Calculated properties

formula; system; theory; remark; binding energy (positive if bound) relative to 2 separate atoms of interstitial H 5.2 Å into the amorphous SiO2 (Fermi level at the VBM of Si0.75Ge0.25) [eV]; binding energy (positive if bound) relative to 2 separate atoms of interstitial H 5.2 Å into the amorphous SiO2 (Fermi level at mid-gap of Si0.75Ge0.25) [eV]; binding energy (positive if bound) relative to 2 separate atoms of interstitial H 5.2 Å into the amorphous SiO2 (Fermi level at the CBM of Si0.75Ge0.25) [eV]
O vacancy with added 2 H near the interface of SiO2 on Si0.75Ge0.25(110) strained to Si; d_int = 0.3 Å (in a-SiO2, from interface #1); DFT-r2SCAN; "one site in one model; not checked against measurements"; 2.94; 3.49; 4.04